Calculated properties

- amorphous mixed oxide of indium, gallium and zinc in the atomic proportions 3:1:2, In atom (neighbours O at 2.04, 2.15, 2.16 and 2.29 Å; H at 1.85 Å; nearest metal In at 3.22 Å; 1.85 Å from the defect) at an O vacancy holding one H (charge +1; as H on metal; the missing O was bonded to 2 In, 1 Ga and 1 Zn; nearest metals In at 2.0 Å, In at 2.2 Å, Ga at 2.3 Å, Zn at 2.9 Å and Ga at 3.3 Å): LAK ΔSCF on r²SCAN geometries (remark: not checked against measurements; a learned potential made the glass; without the cell's charged background, about 0.2 eV higher per unit of positive charge) EB(In 3d) − ⟨EB(In 3d, defect-free film)⟩ 0.03 eV
- indium gallium zinc oxide in #10, In on the Zn site (In_{Zn}), Ga and Zn ordered in rows, charge +1, atom: In with 5 O at 2.05 to 2.25 Å, part of the defect: r²SCAN ΔSCF (remark: such values missed their lab check, which had only other elements) In 3d binding energy minus its site-averaged value in the defect-free lattice 0.68 eV, initial-state component of the In 3d XPS chemical shift, referenced to the mean of all indium sites in the defect-free crystal 0.69 eV, ΔEB(In 3d) due to final-state effects (vs. site-averaged In in the pristine host) -0.01 eV
- amorphous mixed oxide of indium, gallium and zinc in the atomic proportions 5:1:3, In atom (neighbours O at 2.15, 2.21, 2.22, 2.34 and 2.48 Å; H at 1.86 Å; nearest metal Zn at 3.12 Å; 1.86 Å from the defect) at an O vacancy holding one H (charge +1; as H on metal; the missing O was bonded to 3 In and 1 Zn; nearest metals In at 2.0 Å, In at 2.2 Å, Zn at 2.2 Å, In at 2.7 Å and In at 3.5 Å): HSE06 ΔSCF on r²SCAN geometries (remark: not checked against measurements; a learned potential made the glass; without the cell's charged background, about 0.2 eV higher per unit of positive charge) EB(In 3d) − ⟨EB(In 3d, defect-free film)⟩ 0.34 eV
- amorphous mixed oxide of indium, gallium and zinc in the atomic proportions 10:1:1, In atom (neighbours O at 2.08, 2.13, 2.13 and 2.13 Å; H at 1.83 Å; nearest metal In at 3.07 Å; 1.83 Å from the defect) at an O vacancy holding one H (charge +1; as H on metal; the missing O was bonded to 3 In; nearest metals In at 2.0 Å, In at 2.3 Å, In at 2.4 Å, In at 3.1 Å and In at 3.6 Å): LAK ΔSCF on r²SCAN geometries (remark: not checked against measurements; a learned potential made the glass; without the cell's charged background, about 0.2 eV higher per unit of positive charge) EB(In 3d) − ⟨EB(In 3d, defect-free film)⟩ 0.11 eV